Simulation summary

Al5P3As2 (Imm2), (010) slab, film thickness 9.8 Å
functional: DFT (PBEsol)
electron affinity χ: 4.75 eV

pyrite FeS2 (Pa-3), (001) slab, film thickness 5.3 Å
functional: DFT (PBEsol)
remark: doubtful
electron affinity χ: 4.50 eV